compound  space group  case  functional  remark  min. optical phonon freq. at Γ (imag. as negative) [1/cm]
LiSmAu₂P₂  No. 164  -  PET-OMat-S (machine-learned potential)  -  54.22
MnAl₅  No. 189  -  SevenNet-0 (machine-learned potential)  -  118.2
PdPtTe₄  No. 29  -  MACE-MPA-0 (machine-learned potential)  -  32.95
BaGaBO4  Pnma  -  MACE-MPA-0 (machine-learned potential)  -  -117.6
Sr₂ZrAu₃Sb₄  No. 115  -  PBEsol  -  22.73
Ru₂CoPt₄Al  No. 123  -  HSE06  not the ground state; doubtful  74.73
V₆CuTeSe  No. 174  -  SevenNet-l3i5 (machine-learned potential)  doubtful: it relaxed to a cell whose proportions differ from the given one's by over 8%  56.60
C₇H₄F₂Se  No. 11  at 0.5 GPa  rVV10  -  23.32
V₆C₃O  No. 146  -  PET-OMAD-S (machine-learned potential)  -  184.9
Sc2MnRu3  P-3m1  -  PET-OMat-S (machine-learned potential)  -  139.6
YGa₃  No. 221  -  PBEsol  -  90.27
Fe₄Pt₃Pd  No. 12  -  PET-OMat-S (machine-learned potential)  -  95.16
BaCrV₂O₈  No. 164  -  PET-OMat-S (machine-learned potential)  -  -30.45
Sr₂CaRuO₆  No. 87  -  MACE-MPA-0 (machine-learned potential)  -  -66.82
MoRuCu  No. 107  -  MACE-MPA-0 (machine-learned potential)  -  129.1
ScPo  No. 194  -  PET-MAD-S 1.6 (machine-learned potential)  -  68.27